We ran rev-vdW-DF2//r2SCAN+rVV10 on the reaction O-H* + Hf(NO3)4 → O-Hf(NO3)3* + HNO3 on hydroxylated m-ZrO2(-111) surface (4.5 bridging OH/nm²) (in-plane cell area 1.33 nm²) (remark: r2SCAN+rVV10 missed its lab check on barriers; a higher saddle may lie on the way; a lower path may exist; includes a rearrangement of the surface; the adsorbed molecule has a nearly broken bond; the saddle may be that of another motion) and found that its activation barrier from the adsorbed state is 1.59 eV. We ran PBEsol + transition-state theory with r2SCAN vibrations on CuAl in C2/m (0.2 at.% excess Al, monoclinic angle β = 125°) (remark: the same calculation in r2SCAN missed its lab check on diffusion in compounds; leaves out a mechanism that could be faster; a lower path may exist) and found that its activation energy for net-transport (non-tracer) diffusion of whole formula units along the a axis at 300 °C is 1.66 eV, its common logarithm of the a-axis net-transport diffusivity (not the tracer value) of whole formula units in cm²/s at 100 °C is -23.8, its common logarithm of the a-axis net-transport diffusivity (not the tracer value) of whole formula units in cm²/s at 300 °C is -16.9 and its common logarithm of the a-axis net-transport diffusivity (not the tracer value) of whole formula units in cm²/s at 400 °C is -14.6. We ran PBEsol on a single Ru adatom on Ru(0001) with Co in a quarter of its top layer (remark: the added element's arrangement is assumed) and found that its shortest adatom–Ru bond length at the global-minimum site is 2.35 Å, its adatom z coordinate at its ground-state site, with the clean surface's topmost atom at z = 0 is 1.67 Å, its Bader charge at the most stable site is -0.05 e and its adatom local spin magnetic moment, magnitude, by Hirshfeld analysis at the energetically most favourable site is 0.02 μ_B. When *H2O → *OH + *H on t-MoSi2(112) (tetragonal phase, Si-terminated) is calculated with harmonic transition-state theory on RPBE//rev-vdW-DF2, the log10 k_fwd (s⁻¹) at 200 °C is 8.3, the log10 k_fwd (s⁻¹) at 300 °C is 8.9, the log10 k_fwd (s⁻¹) at 400 °C is 9.3, the log10 of the backward rate constant in site⁻¹ s⁻¹ at 300 °C and unit coverages is -3.7 and the reactive sticking coefficient at 300 °C (log10) is -5.5. We ran r2SCAN+rVV10 with HSE06 band edges on the point defect W_Hf in 1T-hafnium disulfide (remark: such peaks were too low in GaN) and found that its emission peak energy for radiative electron capture in charge state +1 is 0.65 eV. When the reaction NH3(g) → NH2* + H* (dissociative adsorption) at two neighbouring top atoms (bare C and bare C) on otherwise H-terminated 4H-SiC(000-1) (in-plane supercell area 0.98 nm²) is calculated with HSE06-D3(BJ)//r2SCAN+rVV10 (remark: not checked against measurements), the adsorption energy before reaction (negative if bound) is -1.20 eV and the overall reaction energy, from the separated reactants to the product is -3.12 eV. We ran HSE06 on the point defect Al_As in aluminum arsenide (minimum-energy configuration at every charge state) (remark: not checked against measurements) and found that its triply degenerate eigenvalue of the elastic dipole tensor (q = +1, E_F = E_v, > 0 for dilatation of the crystal) is 5.1 eV. We ran r2SCAN+rVV10 on Mo ad-cluster of 4 atoms on Ir(111) (lowest-energy structure lying parallel to the surface) and found that its shortest Mo-Mo distance in the cluster is 2.49 Å, its distance to the nearest surface Ir atom is 2.51 Å, its sum of the Bader charges of the cluster atoms is 1.97 e, its μ_spin(cluster), Hirshfeld is 0.4 μ_B and its adhesion energy from a single-point free-cluster reference at the supported geometry (positive if bound) is 14.02 eV. We ran PBE0-D3(BJ)//ωB97X-D3(BJ) on gas-phase CoF(CO)3 fragmentation yielding CoF(CO)2 and CO (remark: not checked against measurements; a ground state's spin is unsure) and found that its ΔE_diss(0 K) is 0.94 eV. We ran r²SCAN on the non-polar Pbcn phase of HfO2 (ε_xx = ε_yy = +2% referred to the polar phase's (111) plane, this phase's own lowest-energy orientation) (remark: not checked against measurements) and found that its energy relative to the polar orthorhombic Pca2_1 film is 19.8 meV per formula unit. We ran r²SCAN on interstitial C at the Σ3 (111)[1-10] symmetric tilt grain boundary in fluorite NiSi2 (most stable site, one solute atom per 0.88 nm²) and found that its nearest Si neighbour distance from the C solute is 1.93 Å, its nearest Ni neighbour distance from the C solute is 1.98 Å, its Bader charge of solute C is -1.76 e, its μ_Hirshfeld(C solute) is 0.34 μ_B and its atomic volume of the C solute (Voronoi) is 13.7 Å³. When gaseous MoCl3(NMe2)⁻ (quartet, anion of: trichloro(dimethylamido)molybdenum) is calculated with ωB97X-D3(BJ), the ZPE is 2.323 eV. We ran LAK on r2SCAN geometries on an O atom (bonded to 2 In and 1 Ga; to 1 In, 1 Ga and 1 Zn without the defect; 1.53 Å from the defect) at interstitial H (charge -1; as a hydroxyl; nearest metals Zn at 2.4 Å, Ga at 2.5 Å, In at 2.7 Å, In at 2.7 Å and In at 2.7 Å) in non-crystalline In–Ga–Zn oxide with [In]:[Ga]:[Zn] = 2:1:3 (remark: such values missed their lab check; a learned potential made the glass; metals trap two of the electrons, and in HSE06 such forms are almost never as stable as charge +1; includes a lasting rearrangement of the glass) and found that its ¹⁷O QCC (C_Q) is 3.57 MHz. When anatase-phase TiO2 in which 1 Mg and 2 Ta replace Ti atoms in a cell of 8 formula units (lowest-energy configuration found, relaxed to zero stress, space group Cm) is calculated with r2SCAN+rVV10 (remark: not checked against measurements), the O character of the VBM is 0.97, the fraction of Ti character at the bottom of the conduction band is 0.90 and the fraction of Ta character at the bottom of the conduction band is 0.07. When Cr on Si's site in beta-Si3N4 in P63/m is calculated with HSE06, the shortest Cr–N bond length, q = -2 is 1.94 Å and the off-center distance of the Cr dopant, charge state -2 is 0.05 Å. When antisite disorder in Al5W in P6322 (long-range order parameter 0.74, where 1 is ordered and 0 random) is calculated with PBEsol, the typical nearest-neighbour W–W separation is 3.45 Å, the typical nearest-neighbor distance from W to Al is 2.70 Å and the typical nearest-neighbour Al–Al separation is 2.72 Å. When the dipolar dissociation (DD) channel e + MoH2Cl → Cl⁻ + [MoH2]⁺ + e (gas phase, rearranged cation) is calculated with r2SCAN-D4//ωB97X-D3(BJ) (remark: not checked against measurements), the thermodynamic threshold energy at 0 K is 7.77 eV. When scission of surface-bound CH3C(O)NC into surface-bound CH3 and CNCO on Co(0001) is calculated with harmonic transition-state theory on rev-vdW-DF2 (remark: this method missed its lab check on barriers), the log10 k_fwd (s⁻¹) at 200 °C is -6.2, the log10 k_fwd (s⁻¹) at 300 °C is -2.9, the log10 k_fwd (s⁻¹) at 400 °C is -0.6 and the log10 of the backward rate constant in site⁻¹ s⁻¹ at 300 °C and unit coverages is 1.3. We ran rev-vdW-DF2 on CH3C(CH2)N* on Si-terminated TaSi2(10-12) (remark: this method missed its lab check; the surface itself rearranges) and found that its formation energy (gas-phase references: CH4, NH3, H2) is 1.69 eV. We ran r²SCAN on the V_Ga-Sn_Ga associate in gallium nitride (M_tot = 3 μ_B at q = +1, M_tot = 2 μ_B at q = 0) (remark: the spin is unsure; the carrier moves to other atoms on the way, and a lower barrier may exist; such barriers missed their lab check, and real ones can be far lower) and found that its E_b (Marcus), electron capture, q = +1 is 1.58 eV. When an O atom (bonded to 3 Ga; 2.92 Å from the defect) at an O vacancy holding two H (charge +2; as one H on metal and a hydroxyl; the missing O was bonded to 2 In and 1 Ga; nearest metals Ga at 1.8 Å, In at 2.2 Å, In at 2.4 Å, Ga at 3.4 Å and Zn at 3.5 Å) in amorphous In-Ga-Zn oxide (In:Ga:Zn = 3:1:2) is calculated with LAK on r2SCAN geometries (remark: such values missed their lab check; a learned potential made the glass), the ¹⁷O QCC (C_Q) is 5.75 MHz. We ran PBEsol on rutile TiO2 with 1 Ge for Ti in 8 formula units ((110) film clamped to the lattice of RuO2, space group Cm) (remark: not checked against measurements; for one orientation of the dopants) and found that its lowest non-acoustic phonon frequency at the gamma point (24-atom cell, LO-TO splitting omitted) is 32 1/cm and its highest optical phonon frequency at q = 0 (24-atom cell, no non-analytical correction) is 804 1/cm. We ran HISS on V_O + Cl near the interface of a-SiO2 on a-InGaZnO4 (1.2 Å into the a-InGaZnO4 from interface 2) (remark: one site in one model; not checked against measurements) and found that its E_bind of Cl (isolated-atom reference, positive = stable against loss of the atom), same charge +1 with and without the atom is 4.07 eV, its E_bind of Cl (isolated-atom reference, positive = stable against loss of the atom), same charge 0 with and without the atom is 2.40 eV and its detachment energy of chlorine as a free atom when the Fermi level lies at the conduction band edge of amorphous InGaZnO4 is 2.81 eV. When a Si atom (in Cl2Si; bonded to 2 Cl, and to Ru of the surface) of reacted SiCl4 (split into Cl2Si (on Ru) and 2 × Cl (on Al and Ru)) on bare RuAl(110) surface (adsorbed at an areal density of 1.00/nm²) is calculated with r2SCAN on r2SCAN+rVV10 geometries (remark: other products may be lower), the ground-state q_Bader(Si) is 1.66 e, the final-state Bader charge of Si, including the core-hole charge is 0.80 e and the Bader electrons gained by the adsorbate upon core-hole creation (overestimates the charge transfer) is 1.41.